First-principles data

Q: What does r²SCAN give for the (100) surface of PtCu2Ag5 (space group P4/mmm)?
A: The γ_surf is 1.2 J/m2.

Task: estimate the r²SCAN result for Al₃BN₄ (space group I4̄2m).
Answer: shear modulus G 159 GPa and Young's modulus E 391 GPa